Computed values

We ran PET-MAD-S 1.6+D3(BJ) (machine-learned potential) on a silicon dopant on a carbon site (SiC) in Y2CI2 in R-3m, rhombohedral (1 in 7) and found that its ΔE_sub is -0.05 eV.
We ran r2SCAN meta-GGA on a neutral vacant copper site (VCu) (site 1 of 3) in Sr2Cu4Ga3Sn in P-4m2, tetragonal (30-atom cell) and found that its electronic DOS in a window of about ±0.4 eV centered on the Fermi energy is 0.420 states/eV per atom.
When the (1 1 0) surface plane of RhSnTe in P2_1/c, monoclinic (8.8 Å film) is calculated with HISS+SOC (remark: doubtful), the computed smallest valence-to-conduction band gap at the same k-point is 0.500 eV.
When a (111)-oriented film of ordered Mg2Si0.25Sn0.75 (about 12 Å thick, with Zn for the outermost Mg) is calculated with DFT-LDA, the work function φ is 4.75 eV.
We ran PBEsol+SOC on a neutral vacant selenium site (VSe) in NpOSe in P4/nmm, tetragonal (24-atom cell) (remark: doubtful) and found that its electronic DOS in a window of about ±0.4 eV centered on the Fermi energy is 1.578 states/eV per atom.
When a lutetium dopant on a hafnium site (LuHf) in cotunnite hafnium(IV) oxide in Pnma, orthorhombic (1 in 8) is calculated with DFT (PBEsol) (remark: doubtful), the cell spin magnetic moment is 0.343 μ_B and the largest on-site spin moment is 0.035 μ_B.
We ran r2SCAN meta-GGA on Sc2SbSe in Pnma, orthorhombic and found that its atomic volume is 23.4 Å3/atom.
We ran DFT (PBEsol) on a cobalt dopant on a manganese site (CoMn) in CrMn2Si in Fm-3m, cubic (1 in 16) and found that its ΔE_sub is -0.05 eV.